- orthorhombic InO7Ru2Y (Imma): BLYP (remark: not the ground state) magnetization M 0.30 μB per atom
- rhombohedral Ba3NiO4 (R-3c), +1% biaxial strain in the (0001) plane: PBEsol magnetization M 0.25 μB per atom